Calculated properties

We ran r2SCAN on the (331) face of Mn<sub>3</sub>Ir<sub>2</sub>Al (Fd-3m) and found that its surface energy σ is 1.9 J/m2. We ran r2SCAN on the (2-1-13) face of Ca<sub>3</sub>AgCoFe<sub>3</sub>O<sub>12</sub> (R3) and found that its surface energy σ is 1.0 J/m2. We ran r2SCAN+rVV10 on the (100) face of Co<sub>2</sub>Mn<sub>3</sub>SiO<sub>10</sub>(OH)<sub>2</sub> (Pm) and found that its surface energy σ is 1.6 J/m2. We ran r2SCAN on the (112) face of MgMn<sub>2</sub>B<sub>4</sub> (Immm) and found that its surface energy σ is 2.0 J/m2. When the (001) face of Mo<sub>4</sub>As<sub>3</sub> (C2/m) is calculated with r2SCAN, the surface energy σ is 1.1 J/m2. We ran r2SCAN on the (11-20) face of ScTiFeCo<sub>3</sub>GaAl (R3m) and found that its surface energy σ is 2.0 J/m2. When the (11-23) face of Ti<sub>6</sub>C (R-3) is calculated with r2SCAN, the surface energy σ is 2.1 J/m2. We ran r2SCAN+rVV10 on the (110) surface of CsFeSe2 (C2/c) and found that its surface energy σ is 0.2 J/m2. When the (100) face of Mo<sub>2</sub>CrB<sub>2</sub> (P4/mbm) (nonmagnetic calculation) is calculated with PBEsol, the surface energy σ is 3.8 J/m2. When the (110) face of Na<sub>2</sub>BaSnTe<sub>4</sub> (I-42m) is calculated with r2SCAN+rVV10, the surface energy σ is 0.3 J/m2. We ran r2SCAN+rVV10 on the (105) face of CuZnSiPSe<sub>2</sub> (I-42d) and found that its surface energy σ is 0.8 J/m2. We ran r2SCAN on the (001) face of Mn<sub>4</sub>Pd<sub>2</sub>Cu<sub>2</sub>N (I4/mmm) and found that its surface energy σ is 1.4 J/m2. When the (10-12) surface of NaNdF4 (P3) is calculated with r2SCAN, the surface energy σ is 0.7 J/m2. We ran r2SCAN on the (0001) surface of Ge2TcO6 (P-31m) and found that its surface energy σ is 2.0 J/m2. We ran r2SCAN on the (210) surface of CoRhSi (Pnma) and found that its surface energy σ is 1.9 J/m2. When the (011) face of YZn<sub>2</sub> (Imma) is calculated with r2SCAN, the surface energy σ is 1.1 J/m2. We ran r2SCAN+rVV10 on the (11-20) face of B8 magnesium telluride and found that its surface energy σ is 0.6 J/m2. We ran r2SCAN on the (111) face of Rb<sub>3</sub>AsSe<sub>4</sub> (Pnma) and found that its surface energy σ is 0.2 J/m2. When the (001) surface of BaTiS3 (Pnma) is calculated with r2SCAN, the surface energy σ is 0.3 J/m2. We ran r2SCAN on the (111) surface of La2Zr2O7 (Fd-3m) and found that its surface energy σ is 1.1 J/m2. When the (111) surface of ZrNb3Mn8 (Cm) is calculated with r2SCAN, the surface energy σ is 2.3 J/m2. We ran r2SCAN on the (20-21) face of Y<sub>6</sub>ZnGe<sub>2</sub>S<sub>14</sub> (P3) and found that its surface energy σ is 0.7 J/m2. When the (001) surface of NaNi4O8 (C2/m) is calculated with r2SCAN, the surface energy σ is 0.5 J/m2. When the (11-23) face of KTiTe<sub>2</sub> (R-3m) is calculated with r2SCAN+rVV10, the surface energy σ is 0.4 J/m2.